First-principles data

Compound & Space group & Theory & Remark & Magnetic moment [μB/atom] \\
\hline
orthorhombic CdGa$_{4}$ON$_{4}$ & Cmc2$_{1}$, No. 36 & r²SCAN & - & 0.00 \\
monoclinic Nb$_{3}$VO$_{5}$ & P2$_{1}$/m, No. 11 & r2SCAN+U & - & 0.00 \\
monoclinic Y$_{2}$Hf$_{2}$N$_{3}$ & C2/m, No. 12 & r²SCAN & - & 0.00 \\
Cs2Co3NbS4 & C222 & r²SCAN & the magnetic order is undecided & 0.00 \\
monoclinic MnBe$_{2}$B$_{2}$ & C2/m, No. 12 & r²SCAN & - & 0.00 \\
rhombohedral YInTeSe & R3m, No. 160 & HSE06+D3 & - & 0.00 \\
orthorhombic TaO(AsO$_{4}$) & Pnma, No. 62 & HSE06 & - & 0.00 \\
orthorhombic TiTaO$_{4}$ & Cmmm, No. 65 & r2SCAN+U & - & 0.00 \\
triclinic CaCo$_{6}$O$_{12}$ & P$\bar{1}$, No. 2 & r2SCAN+U & - & 0.00 \\
tetragonal MgBeS$_{2}$ & I$\bar{4}$2d, No. 122 & HSE06 & - & 0.00 \\
BaC2 & C2/m & r2SCAN+rVV10 & - & 0.00 \\
GeSi3C4 & I-42m & HSE06 & - & 0.00 \\